Task: estimate the DFT-PBE result for a (001) film of LuS (about 11 Å thick, with Y for the outermost Lu).
Answer: vacuum work function 2.46 eV

Q: What does DFT-HSE06 give for the (010) surface of YSc2AlN4 (space group Cm) (4.7 Å film) (remark: doubtful: the step to a band edge, which was taken from another method's bands, may not hold here)?
A: The calculated Eg is 0.34 eV.

Q: What does DFT-r2SCAN give for a neutral vacant carbon site (Va_C) in calcite calcium carbonate (40-atom host supercell)?
A: The calculated largest energy gap near the Fermi level is 3.595 eV and the calculated HOMO-LUMO energy gap ΔEHL is 3.595 eV.

Q: What does HSEsol give for YScGaAl3N6 (space group C2) (remark: doubtful: it includes the strain energy of another functional's geometry)?
A: The alloy formation enthalpy from the C2/m parent compounds ScGa2Al3N6 and Y2ScAl3N6 is 16.59 meV atom⁻¹.